At the r2SCAN+rVV10 level, (NO)(SO3Cl) (P21/c) shows a field gradient Vzz (N) of -12.5 ×10²¹ V/m², a field gradient's asymmetry (N) of 0.07, a quadrupole coupling size (N) of 6.20 MHz, a highest NQR line (N) of 4.75 MHz, a field gradient Vzz (S) of 6.78 ×10²¹ V/m² and a field gradient's asymmetry (S) of 0.24.
At the r2SCAN level, CaLaInSn (Pmmm) shows a field gradient Vzz (Ca) of -0.44 ×10²¹ V/m², a field gradient's asymmetry (Ca) of 0.54, a quadrupole coupling size (Ca) of 0.436 MHz, a highest NQR line (Ca) of 0.091 MHz, a field gradient Vzz (La) of -7.34 ×10²¹ V/m² and a field gradient's asymmetry (La) of 0.19.
According to r2SCAN, Hf2WNi (P4/mmm) has a field gradient Vzz (Hf) of 8.91 ×10²¹ V/m², a field gradient's asymmetry (Hf) of 0.00, a quadrupole coupling size (Hf) of 726 MHz, a highest NQR line (Hf) of 156 MHz, a field gradient Vzz (W) of 21.0 ×10²¹ V/m² and a field gradient's asymmetry (W) of 0.00.
At the r2SCAN level, SrCu2OSe (Cmcm) shows a field gradient Vzz (Sr) of 6.04 ×10²¹ V/m², a field gradient's asymmetry (Sr) of 0.66, a quadrupole coupling size (Sr) of 44.5 MHz, a highest NQR line (Sr) of 7.15 MHz, a field gradient Vzz (Cu) of -4.15 ×10²¹ V/m² and a field gradient's asymmetry (Cu) of 0.28.